With r²SCAN, we obtain for a neutral S interstitial in Mg3Zn5S8 (P3m1) (48-atom cell, from the pure elements) an E_form of 1.74 eV. Calculations on a neutral Ra monovacancy in hexagonal PdRaO₃ (P6₃mc, No. 186) (pure-element reservoirs, 30-atom supercell) with HSE (remark: doubtful: it includes the strain energy of another functional's geometry) yield an E_form of 10.17 eV. With PET-OMAD-S (machine-learned potential), we obtain for a neutral Si-on-Ge antisite defect (next to 1 Ge, 1 Si and 2 Sn) in triclinic ordered Sn₀.₃₁₂₅Ge₀.₁₂₅Si₀.₅₆₂₅ (P1, No. 1) (pure-element reservoirs, 32-atom supercell) an E_form of 0.06 eV. With PET-MAD-S 1.6 (machine-learned potential), we obtain for a neutral Bi monovacancy in A15 BiNb₃ (supercell of 32 atoms, under bismuth-rich conditions) an E_form of 3.64 eV. With HSE, we obtain for a neutral Rh monovacancy (site 3 of 3) in orthorhombic Rh₅Sc₆Ge (Immm, No. 71) (pure-element reservoirs, 24-atom supercell) (remark: doubtful: it includes the strain energy of another functional's geometry) an E_form of 2.39 eV. With OFR2, we obtain for a neutral B-on-As antisite defect in monoclinic B₃NPAs (Cm, No. 8) (pure-element reservoirs, 24-atom supercell) (remark: doubtful: it includes the strain energy of another functional's geometry) an E_form of 0.19 eV. With r²SCAN, we obtain for a neutral Ni monovacancy (next to 8 Al, 1 Ir and 5 Ni) in tetragonal Al₆Ni₃Pt₂Ir (P4mm, No. 99) (pure-element reservoirs, 48-atom supercell) an E_form of 1.04 eV. With HSE, we obtain for a neutral Pb monovacancy (site 1 of 5) in orthorhombic ordered PbS₀.₆Se₀.₂Te₀.₂ (Imm2, No. 44) (pure-element reservoirs, 30-atom supercell) (remark: doubtful: it includes the strain energy of another functional's geometry) an E_form of 2.30 eV. With r²SCAN+SOC, we obtain for a neutral Si monovacancy (site 2 of 2) in trigonal MoTa₂Si₂C₅ (P3m1, No. 156) (pure-element reservoirs, 40-atom supercell) (remark: doubtful: it includes the strain energy of another functional's geometry) an E_form of 4.35 eV. Calculations on a neutral As interstitial in CsMg2Cd2As3 (Pmmm) (32-atom cell, from the pure elements) with HSE (remark: doubtful: it includes the strain energy of another functional's geometry) yield an E_form of 2.16 eV. Calculations on a neutral As monovacancy (site 7 of 8) in monoclinic ordered In₀.₆₂₅Al₀.₃₇₅As (Cm, No. 8) (pure-element reservoirs, 32-atom supercell) with HSE (remark: doubtful: it includes the strain energy of another functional's geometry) yield an E_form of 3.05 eV. With optPBE-vdW, we obtain for a neutral As monovacancy in monoclinic ordered NbAs₀.₂₅P₀.₇₅ (Pc, No. 7) (pure-element reservoirs, 32-atom supercell) (remark: doubtful: it includes the strain energy of another functional's geometry) an E_form of 3.35 eV. With r²SCAN, we obtain for a neutral In monovacancy in tetragonal InFeMn₂N (P4/mmm, No. 123) (pure-element reservoirs, 30-atom supercell) an E_form of 0.99 eV. Calculations on a neutral Pt-on-Al antisite defect in trigonal AlPtHf (P31m, No. 157) (pure-element reservoirs, 27-atom supercell) with GGA-PBEsol yield an E_form of -0.24 eV. Calculations on a neutral H interstitial in SrGa6 (P4/mmm) (28-atom cell, Sr-rich) with GGA-PBEsol yield an E_form of 1.30 eV. With GGA-PBEsol, we obtain for a neutral Sc vacancy in ScInGaN3 (C2/m) (24-atom cell, from the pure elements) (remark: doubtful) an E_form of 8.70 eV.